We ran r2SCAN meta-GGA on Ga_{Be} in beryllium oxide (No. 136) (substitution level 1/16) and found that its a-axis length is 4.698 Å, its cell length c is 2.740 Å, its average of the 4 shortest interatomic distances from the doping site is 1.970 Å and its atomic volume change ΔΩ/Ω0 is 5.860 %.
We ran MACE-MPA-0 (machine-learned potential) on Nb3As3I2Br (Cm) (remark: doubtful: the cell and its end members may not have kept one structure) and found that its mixing enthalpy with respect to Cm NbAsI and Cm NbAsBr is 3.372 meV/atom.